Calculated properties

According to r²SCAN, YMnVSi2 (I-4m2) (remark: doubtful) has a density of states within about 0.2 eV of the Fermi energy of 0.493 states/eV per atom, a spin polarization P close to the Fermi level of -34.74 %, a shear modulus (VRH average) of 61.87 GPa, a Young's modulus E in the Hill approximation of 154.2 GPa, a C11 of 140.4 GPa and a C12 of 88.65 GPa.
According to HSE, the (110) surface of orthorhombic HgGeSe (Pmn2_1) (13.3 Å thick layer) has a calculated bandgap of 0.4 eV.
At the EAM (force field) level, rhombohedral Co3PtPd (R3m) shows a C44 of 56.11 GPa, a Hill-averaged Poisson ratio of 0.356, a longitudinal sound velocity v_l (polycrystalline) of 4.718 km/s, a v_t (polycrystal) of 2.233 km/s and a Debye temperature derived from elastic moduli of 320.4 K.
According to SG4, triclinic BaSn2Te3 (P-1) (remark: doubtful: it includes the strain energy of another functional's geometry) has an E_f of -0.7 eV atom⁻¹.
At the HSEsol level, the (100) surface of tetragonal SrCoNiP2 (I-4m2) (5.7 Å thick layer) shows a magnetization M of 0.1 μ_B/atom.
According to SOGGA, the (101) surface of tetragonal ZrAuGe2 (P4/nmm) (14.4 Å thick layer) has a vacuum work function of 4.8 eV.
According to r²SCAN, tetragonal ordered Zr0.25Ti0.75Au (P4mm) has a lattice constant a of 4.790 Å and a c-axis lattice parameter of 6.152 Å.
According to HSE, a 2D sheet of Hf3ZrTiSe9Cl (long dopant–dopant distance) has a vacuum work function of 4.8 eV.
At the rev-vdW-DF2 level, neutral Sr_i in monoclinic SrCa2YSe4 (P2/m) (supercell size: 32 atoms, reference: pure elements) shows a formation energy E_f of 4.5 eV.
At the HSE level, cubic CsRbV2N4 (F-43m) shows a CBM effective mass of 0.28 m_0.
According to HSE, Bi_Se (site 4 of 4) in triclinic Pt4SSe4Te3 (P1) (substituted fraction x = 1/8) (remark: doubtful: the average over energy may be far from the value at the Fermi level itself, and can even change the other way) has a density of states within about 0.4 eV of the Fermi energy of 0.193 states/eV per atom.
At the r²SCAN level, the (110) surface of cubic LiCu2Si (Fm-3m) (6.0 Å thick layer) shows a vacuum work function of 4.3 eV.
According to r²SCAN, neutral Zn_Rh in tetragonal RhNiZn2 (P4/mmm) (supercell size: 32 atoms, reference: pure elements) has a formation energy E_f of 1.0 eV.
At the GGA-PBEsol level, the (11-20) surface of CoOsF6 (R-3) (5.2 Å film) shows a magnetization M of 0.9 μ_B/atom.
At the r²SCAN level, Nb3Se4 (P63/m) shows a density of states within about 0.4 eV of the Fermi energy of 0.377 states/eV per atom.
According to GW (G0W0@HSE06), Ba2Pb2HfZr3O12 (P-4m2) has a calculated bandgap of 4.0 eV.
According to rev-vdW-DF2, trigonal V2CrS4Se2 (P3m1) (remark: doubtful: the moment doesn't fit the electron count, so bands are partly filled on this k-mesh) has a largest on-site spin moment of 0.749 μ_B.
According to TM, a neutral F interstitial in CrSb3S8 (R-3m) (24-atom cell, from the pure elements) (remark: doubtful: it includes the strain energy of another functional's geometry) has a formation energy E_f of -1.1 eV.
According to mBEEF, the (100) surface of tetragonal LaRhGa (P4/nmm) (10.7 Å thick layer) has a density of states within about 0.2 eV of the Fermi energy of 0.828 states/eV per atom.
According to GGA-PBEsol, Zn_Al in tetragonal ScFe2Al4 (I4/mmm) (substituted fraction x = 1/16) has a density of states within about 0.4 eV of the Fermi energy of 0.623 states/eV per atom, a spin polarization P close to the Fermi level of -6.77 %, a total spin moment per cell of 11.32 μ_B and a largest on-site spin moment of 1.572 μ_B.
At the r²SCAN level, the (110) surface of MgSc5Ir4 (P4/mmm) (8.9 Å film) shows a vacuum work function of 3.9 eV.
According to HISS, Nb3W (R-3m) has a density of states within about 0.2 eV of the Fermi energy of 0.907 states/eV per atom and an average Fermi velocity of 6.812 10⁵ m/s.
According to MACE-MPA-0 (machine-learned potential), Ta2Nb2HfC5 (C2/m) has a mean atomic volume of 12 Å3/atom.
At the PET-OMat-S (machine-learned potential) level, the (11-20) surface of rhombohedral MgPbF6 (R-3) (13.3 Å thick layer) shows a surface energy σ of 0.6 J m-2.